DFT results

At the DFT (PBEsol) level, chalcopyrite MgSiN2 in I-42d shows a heat of formation of -1.29 eV/atom. According to r2SCAN meta-GGA, PtTiCuAl in P42/mmc has a heat of formation of -0.60 eV/atom. According to DFT (PBEsol), HfNiP in P-6m2 has a heat of formation of -1.17 eV/atom. At the HSE06 hybrid DFT level, TiAlSi in Cmcm shows a heat of formation of -0.54 eV/atom. At the r2SCAN+SOC level, LaIr₂B₂C in I4/mmm shows a heat of formation of -0.65 eV/atom. According to DFT (PBEsol), NbPt₂S₆ in C2/m (remark: doubtful: it includes the strain energy of another functional's geometry) has a heat of formation of -0.58 eV/atom. At the MS2 level, BaCaAgAu2 in I-4m2 (remark: doubtful: it includes the strain energy of another functional's geometry) shows a heat of formation of -0.51 eV/atom. According to DFT (PBEsol), PbGaAlO₄ in P4/nbm has a heat of formation of -1.88 eV/atom. According to MACE-MPA-0 (machine-learned potential), W4TaN5 in P-6m2 has a heat of formation of -0.41 eV/atom. At the HSE06 hybrid DFT level, In₂As in P6₃/mmc shows a heat of formation of 0.04 eV/atom. According to r2SCAN meta-GGA, La2Co5PtAl4 in Cmmm (remark: doubtful) has a heat of formation of -0.40 eV/atom. At the PET-MAD-S 1.6 (machine-learned potential) level, Ga₂B₅N₆P in R3m shows a heat of formation of -0.58 eV/atom. According to BLYP, TaAgAl in P4/nmm (remark: doubtful: it includes the strain energy of another functional's geometry) has a heat of formation of -0.06 eV/atom. According to r2SCAN+rVV10, Al4NP2Bi in Pmm2 (remark: doubtful: it includes the strain energy of another functional's geometry) has a heat of formation of -0.43 eV/atom. According to HSE06 hybrid DFT, Lu₃NbO₇ in Cmcm has a heat of formation of -3.40 eV/atom. At the DFT (PBEsol) level, ZrV₃CN₃ in Amm2 shows a heat of formation of -1.11 eV/atom.